DFT results

| Crystal | Space group | System | Functional | Remark | Result | measured |
|---|---|---|---|---|---|---|
| wurtzite CdTe | P63mc | (10-10) surface, 4.0 Å film | PBE | - | E_vac − E_VBM 5.37 eV | CdTe (F-43m): ionisation energy 5.72 eV |
| Hf2ZrTiO8 (hafnium zirconium titanium oxide) | P-42m | neutral Hf monovacancy, 24-atom cell, from the pure elements | SevenNet-l3i5 (machine-learned potential) | - | ΔEf 16.21 eV | - |
| Si2CGe | P-4m2 | neutral C on the Ge site, 32-atom cell | r²SCAN+D3(BJ)-ATM+SOC | - | density of electronic states g(E) within roughly 0.4 eV on either side of the Fermi level 0.141 states/eV per atom | - |
| Rb3Cr2Cl9 (rubidium chromium chloride) | P6_3/mmc | Se substitutional on Cl (4-fold site), 1 in 18 | PBEsol | - | net spin magnetic moment per cell 11 Bohr magnetons; max. atomic spin moment ms 2.546 Bohr magnetons | - |
| BiSbTe3 | R3m | sheet, 2 layers | PBE+D3(BJ) | - | mean nearest-neighbour (NN) spacing 3.051 angstrom; thickness t measured between outermost atomic centres 17.53 angstrom; mean interlayer distance 10.07 angstrom | - |
| CoNiSi4 (cobalt nickel silicide) | R-3m | (11-20) surface plane, 3.8 Å film | PBEsol | - | surface energy σ 1.74 J/m^2 | - |
| Nb2Hf4C3N3 | Pm | neutral N monovacancy (site 1 of 3), 24-atom cell, from the pure elements | PBEsol | - | ΔEf 2.84 eV | - |
| Ga4AlAs5 | Cm | (11-20) surface, 4.0 Å film | r2SCAN | - | E_vac − E_VBM 5.56 eV | - |
| Si3C | P3m1 | neutral Si on the C site (site 1 of 3), 36-atom cell, C-rich | PBE | - | ΔEf -0.79 eV | - |
| NbWSe4 (niobium tungsten selenide) | P-6m2 | Ta substitutional on Nb, 1 in 4 | rev-vdW-DF2 | - | density of electronic states g(E) within roughly 0.4 eV on either side of the Fermi level 0.392 states/eV per atom | - |
| Mg3CdS3Se | R3m | - | WC | - | mh* (harmonic average over directions) 0.573 m₀ | - |
| Na3As-type sodium antimonide(0001) | - | 4.8 Å film | PBEsol | - | E_vac − E_VBM 2.79 eV | Na3Sb (P63/mmc): ionisation energy 3.1 eV (film, effective photoemission threshold of photocathode) |
| orthorhombic palladium monosilicide(010) | - | 5.2 Å film | r2SCAN | - | work function Φ 4.59 eV | - |
| HfNiSi2 (hafnium nickel silicide) | Pmn2_1 | (100) surface plane, 5.8 Å film | PBEsol | - | density of electronic states g(E) within roughly 0.2 eV on either side of the Fermi level 0.605 states/eV per atom | - |
| Ta2VC3 (tantalum vanadium carbide) | I4/mmm | (110) surface plane, 8.7 Å film | PET-OMat-S (machine-learned potential) | - | surface energy σ 1.13 J/m^2 | - |
| kieserite-type MgH2SeO5 | C2/c | - | HSE06@PBE | - | computed width of the largest electronic gap close to EF 5.420 eV; computed ε(lowest unoccupied) − ε(highest occupied) 5.420 eV | - |
| ZnSiBi2 | R3m | - | PBE+D4 | - | density of electronic states g(E) within roughly 0.2 eV on either side of the Fermi level 0.267 states/eV per atom; Fermi-surface average of vF 4.918 10⁵ m/s | - |
| Si5GeN8 | I-4 | - | LDA | - | me* 0.61 m₀ | - |
| MgCd3O4 | Amm2 | La substituting for Mg, 1 in 4 | r2SCAN | - | cell length a 3.610 angstrom; lattice parameter b 8.645 angstrom; lattice parameter c 8.432 angstrom; ⟨d⟩ from the doped site to its 4 NNs 2.297 angstrom; volume change per atom 3.682 % | - |
| FeTeS(001) | P2_1/c | 8.9 Å film | LDA | doubtful: it includes the strain energy of another functional's geometry | surface energy σ 0.74 J/m^2 | - |
| hcp Ag | P63/mmc | (11-20) surface, 5.7 Å film | BLYP | - | work function Φ 4.05 eV | Ag (phase not stated): work function 4.3 eV (average of many determinations) |
| In2GaAs3 (indium gallium arsenide) | I-4m2 | (100) surface plane, 6.3 Å film | r2SCAN | doubtful: it includes the strain energy of another functional's geometry | surface energy σ 0.65 J/m^2 | - |
| Zr4N4Cl3Br | - | neutral Br on the Cl site (site 2 of 2) in a sheet, 36-atom cell | HSE03 | doubtful | electron affinity 4.42 eV | - |
| cubic gallium(III) nitride(110) | - | 4.8 Å film | PBE | - | electron affinity 4.34 eV | GaN (P63mc): electron affinity 4.11 eV |